Compound	Space group	Case	Theory	Result
SrTiN₂	P4/nmm	-	DFT (r2SCAN)	lattice thermal conductivity in its best direction at 300 K by the Boltzmann equation in r2SCAN 11.33 W/(m K)
Rb₂ZnSnTe₄	I4̄2m	-	r2SCAN+rVV10	lattice thermal conductivity in its best direction at 300 K by the Boltzmann equation in r2SCAN 2.02 W/(m K)
Ca₃Al₂O₆ (tricalcium aluminate)	R3c	temperature: 300	DFT (r2SCAN)	lattice thermal conductivity in its best direction at 300 K by the Boltzmann equation in r2SCAN 1.60 W/(m K); mean lattice thermal conductivity with one isotope of each element at 300 K by the Boltzmann equation in r2SCAN 1.58 W/(m K); share of the heat-carrying phonons' scattering that is by four-phonon collisions at 300 K by the Boltzmann equation in r2SCAN 19.1 %; free path beyond which half of the heat is carried at 300 K by the Boltzmann equation in r2SCAN 8.2 nm; lattice thermal conductivity along a at 300 K by the Boltzmann equation in r2SCAN 1.57 W/(m K); lattice thermal conductivity along b at 300 K by the Boltzmann equation in r2SCAN 1.57 W/(m K)
AlSiP	R3m	-	DFT (r2SCAN)	lattice thermal conductivity in its best direction at 300 K by the Boltzmann equation in r2SCAN 89.95 W/(m K); mean lattice thermal conductivity with one isotope of each element at 300 K by the Boltzmann equation in r2SCAN 84.19 W/(m K); share of the heat-carrying phonons' scattering that is by four-phonon collisions at 300 K by the Boltzmann equation in r2SCAN 7.4 %; free path beyond which half of the heat is carried at 300 K by the Boltzmann equation in r2SCAN 224.1 nm; lattice thermal conductivity along a at 300 K by the Boltzmann equation in r2SCAN 89.95 W/(m K); lattice thermal conductivity along b at 300 K by the Boltzmann equation in r2SCAN 89.95 W/(m K)
Cu₂SiTe₃	Cc	-	r2SCAN+rVV10	lattice thermal conductivity in its best direction at 300 K by the Boltzmann equation in r2SCAN 7.26 W/(m K)
ZnAs₂ (zinc diarsenide)	I4₁22	-	r2SCAN+rVV10	lattice thermal conductivity in its best direction at 300 K by the Boltzmann equation in r2SCAN 6.78 W/(m K)
Rb₂Zn₃SiP₄	C222	-	r2SCAN+rVV10	lattice thermal conductivity in its best direction at 300 K by the Boltzmann equation in r2SCAN 2.26 W/(m K)
Sr₂AsCl	R3̄m	-	r2SCAN+rVV10	lattice thermal conductivity in its best direction at 300 K by the Boltzmann equation in r2SCAN 2.08 W/(m K)
defect chalcopyrite CdGa2S4	I-4	-	DFT (r2SCAN)	lattice thermal conductivity in its best direction at 300 K by the Boltzmann equation in r2SCAN 7.27 W/(m K)
Sc₂GeTe₄	C2/m	-	r2SCAN+rVV10	lattice thermal conductivity in its best direction at 300 K by the Boltzmann equation in r2SCAN 1.36 W/(m K)
TlTaSe₃	Pnma	-	r2SCAN+rVV10	lattice thermal conductivity in its best direction at 300 K by the Boltzmann equation in r2SCAN 1.75 W/(m K)
Mg₂InPN₄	Pmn2₁	-	DFT (r2SCAN)	lattice thermal conductivity in its best direction at 300 K by the Boltzmann equation in r2SCAN 33.42 W/(m K)